Calculated properties

Formula, Space group, Case, Theory, Remark, Energy of formation [eV per atom], measured
magnesium silver bismuth antimonide Mg2Ag2BiSb, "Imma, orthorhombic", -, HSE, doubtful: it includes the strain energy of another functional's geometry, -0.22, -
Co6ScGe4Si2, "P6/mmm, hexagonal", -, r²SCAN, -, -0.32, -
titanium tin tantalum sulfide TiSn2TaS8, "P2/m, monoclinic", -, rVV10, -, -0.86, -
ilmenite-type MgGeO3, R-3, -, GGA-PBEsol, -, -2.22, "MgGeO3 (phase not stated): formation enthalpy = -1208.3 kJ/mol, or -2.5046 eV/atom (298 K)"
RuRhNiAl3 intermetallic, "P4mm, tetragonal", -, HSE, -, -1.02, -
lanthanum cobalt silicide LaCoSi3, "I4mm, tetragonal", -, r²SCAN, -, -0.63, -
Ba2Ca3Ag2, C2/m, -, r²SCAN, -, -0.16, -
tin ruthenium phosphide Sn4RuP4, "P1, triclinic", -, GGA-PBEsol, -, -0.17, -
NbTa3Se3S3, "Pm, monoclinic", -, BEEF-vdW, -, -0.87, -
Mg4La2IrRh intermetallic, "Amm2, orthorhombic", -, HSE, doubtful: it includes the strain energy of another functional's geometry, -0.54, -
zirconium titanium nitride Zr2TiN2, "C2/m, monoclinic", -, mBEEF, doubtful: it includes the strain energy of another functional's geometry, -1.57, -
KGa intermetallic, "Pnma, orthorhombic", -, MACE-MPA-0 (machine-learned potential), -, -0.07, -
MgLaZn2In intermetallic, "F222, orthorhombic", -, MACE-MPA-0 (machine-learned potential), -, -0.36, -
Sn2Zn3SiO9, "C2, monoclinic", -, SevenNet-0+D3(BJ) (machine-learned potential), -, -1.66, -
zirconium indium carbide Zr6InC, "R-3, rhombohedral", -, PET-OMAD-S (machine-learned potential), -, -0.34, -
Ta3TiMn8Al4 intermetallic, "Pm-3m, cubic", -, SevenNet-0 (machine-learned potential), -, -0.35, -
Bi2In2Sb2Te9, C2/m, "sheet, 1 layer", HSE06+D3(BJ), doubtful: it includes the strain energy of another functional's geometry, -0.11, -
potassium iridium oxide K2IrO4, "C2/m, monoclinic", -, HSE, doubtful: it includes the strain energy of another functional's geometry, -1.06, -
scandium copper silver selenide Sc3Cu2AgSe6, "P-31m, trigonal", -, MACE-MPA-0 (machine-learned potential), -, -1.05, -
Ga4V8BC3, "R3m, rhombohedral", -, r²SCAN, -, -0.55, -
Hf2Ni2GaBi intermetallic, "I-42d, tetragonal", -, HSE, doubtful: it includes the strain energy of another functional's geometry, -0.60, -
AgZn2GaS2Se2, Cm, -, BEEF-vdW, -, -0.60, -
Nb4B2SnS, "P-6m2, hexagonal", -, LDA, doubtful: it includes the strain energy of another functional's geometry, -0.78, -
BiPTe, "Pnma, orthorhombic", -, GGA-PBEsol, -, 0.06, -
VPd2Ag intermetallic, "P4/mmm, tetragonal", -, rVV10, doubtful: it includes the strain energy of another functional's geometry, -0.13, -
Na2RbCsSeS, "Imm2, orthorhombic", -, LDA, doubtful: it includes the strain energy of another functional's geometry, -1.15, -
Cs3Rb2AuBi2 intermetallic, "R-3m, rhombohedral", -, BEEF-vdW, -, -0.44, -
RuRh2Co2Al5 intermetallic, "Cm, monoclinic", -, r2SCAN+rVV10, doubtful: it includes the strain energy of another functional's geometry, -0.84, -
francium thallium tantalum oxide Fr2TlTaO4, "Imm2, orthorhombic", -, GGA-PBEsol, -, -2.02, -
ZrReS4, C2/m, "sheet, 1 layer", HSE, doubtful: it includes the strain energy of another functional's geometry, -0.99, -
Co2Ru4Ni6Cu3, C2/m, -, GGA-PBEsol, -, 0.07, -
barium mercury arsenide Ba2HgAs2, "Cmc2_1, orthorhombic", -, r²SCAN, -, -1.09, -